B2GP-PLYP-D3(BJ)//ωB97X-D3(BJ) predicts that the appearance of Cl⁺ from gaseous TiOCl2 under electron impact (co-products: TiOCl + 2 e⁻) (remark: not checked against measurements) has a thermochemical threshold energy at 0 K of 17.62 eV.

r2SCAN ΔSCF on r2SCAN+rVV10 geometries gives a surface In atom (bonded to 4 O, and to N of the adsorbate; 1.1 Å below the adsorbate-free surface's top heavy atom) beside intact adsorbed Sn(NMe2)4 on bare amorphous InGaZnO4 substrate (areal coverage of 0.86 per square nanometer) (remark: its lab check passed, but had no case like this; one small patch, and a learned potential made the glass; its calibration, in a metal, may not carry over) a core-level In 3d5/2 binding energy (from the vacuum level of the adsorbate-free surface, calibrated to one measured line) of 450.15 eV.

r²SCAN predicts that an O atom (bonded to 3 In; 2.88 Å from the defect) at interstitial H (charge -1; as a hydroxyl; nearest metals In at 2.6 Å, In at 2.7 Å, In at 2.8 Å, In at 2.8 Å and In at 3.1 Å) in amorphous In2O3 (remark: not checked against measurements; a learned potential made the glass; it may ionize in a larger cell; metals trap two of the electrons, and in HSE06 such forms are almost never as stable as charge +1; includes a lasting rearrangement of the glass; without the cell's charged background, about 0.2 eV higher per unit of positive charge; with the core hole its sign may differ) has an initial-state O 1s binding-energy shift (relative to its element's mean in the defect-free film) of -0.34 eV and an initial-state O 1s binding-energy shift (relative to the same atom without the defect) of -0.48 eV.

LAK ΔSCF on r2SCAN geometries gives a Ga atom (neighbours O at 1.82, 1.86, 1.87 and 1.88 Å; nearest metal Ga at 2.74 Å) in amorphous indium gallium zinc oxide with an atomic ratio of In:Ga:Zn = 2:1:3 (defect-free, melt-quenched sample 1) (remark: not checked against measurements; a learned potential made the glass) a core-level Ga 2p binding-energy shift (relative to its element's mean in the defect-free film) of 0.08 eV.

r2SCAN+rVV10 gives the reaction O-Hf(NEt2)3* → O-Hf(NEt2)(NEtCHMe)* + HNEt2 (hydrogen transfer between ligands; following O-H* + Hf(NEt2)4 → O-Hf(NEt2)3* + HNEt2; the grafted Hf is bonded to one O and one OH of the surface) on hydroxylated α-cristobalite SiO2(101) with 4.9 single silanols per nm² (1.63 nm² supercell) (remark: not checked against measurements) a reaction energy (to the separated products, at the best site found) of 2.40 eV.

optB88-vdW//rev-vdW-DF2 gives the dissociation of adsorbed W(CH3) into adsorbed W(CH2) and H on W(110) (remark: this method puts whole depositions too far uphill) a reaction energy (each species adsorbed separately) of -0.24 eV.

rev-vdW-DF2 gives Me2AlCl on bare Cu(110) (non-dissociative adsorption, θ = 0.93 nm⁻²) a shortest bond from adsorbate Al to surface Cu of 2.49 Å.

r2SCAN+rVV10 gives the reaction N-H* + MoCl5 → N-MoCl4* + HCl at a full inhibitor layer of dichlorodimethylsilane (bound by SiMe2Cl2 + H* → SiC2H6Cl* + HCl; 2.6 per nm²), less one molecule per cell, on amorphous Si3N4 with 4.3 NH2 and 4.3 NH per nm² (1.16 nm² cell) (remark: not checked against measurements; its edge-sharing tetrahedra may be unusually reactive; one patch of a glass that a learned potential made; the slab has a lower form) a transition-state energy (relative to the separated reactants) of -0.06 eV, an activation barrier (from the adsorbed state) of 1.12 eV, a shift of the transition-state energy by the inhibitor (inhibited less uninhibited surface, each at its best site) of 0.93 eV, a reaction energy (from the separated reactants to the adsorbed products) of -1.10 eV and a reaction energy (from the separated reactants to the separated products) of -0.73 eV.

r²SCAN gives an ordered alloy with Sn on 1 of 16 Si sites in silicon (Si) (Fd-3m, #227) (cell formula Si15Sn, SG F-43m, charge 0, tensile axis [111], other σ_ij = 0) a distance between the Si-Si neighbours that the load stretches most (at 12.5% tensile strain) of 2.680 Å, a distance between the Si-Si neighbours that the load stretches most (at 15% tensile strain) of 2.771 Å, a distance between the Si-Si neighbours that the load stretches most (at 17.5% tensile strain) of 2.892 Å, a distance between the Si-Si neighbours that the load stretches most (at 20% tensile strain) of 3.014 Å and a distance between the Si-Si neighbours that the load stretches most (at 22.5% tensile strain) of 3.316 Å.

r2SCAN+rVV10 predicts that TiCl4 on the α-Al2O3(0001) facet, hydroxylated with 5.1 terminal and 5.1 bridging OH per nm² (non-dissociative adsorption, θ = 0.73 nm⁻²) has a shortest bond from adsorbate Cl to surface Al of 2.37 Å, a shortest bond from adsorbate Ti to surface O of 1.91 Å, a shortest hydrogen bond (O-H···Cl, from the surface's H to the acceptor) of 2.23 Å and a largest change in Ti-Cl bond length on adsorption of 0.389 Å.

r2SCAN+rVV10 gives the anatase polymorph of TiO2 with 1 In and 1 Ta incorporated substitutionally at Ti sites for every 8 formula units (most stable ordering identified (P-42m), optimized at zero stress) (remark: not checked against measurements) a mean bond length of Ti of 1.955 Å, an effective coordination number of Ti of 6, a mean bond length of In of 2.097 Å, an effective coordination number of In of 5.8, a mean bond length of Ta of 1.960 Å and an effective coordination number of Ta of 5.7.

optB88-vdW//rev-vdW-DF2 predicts that SiI* + * → I* + Si* on Mo(321), with * a surface site (remark: not checked against measurements) has a reaction energy (each species adsorbed separately) of -2.17 eV.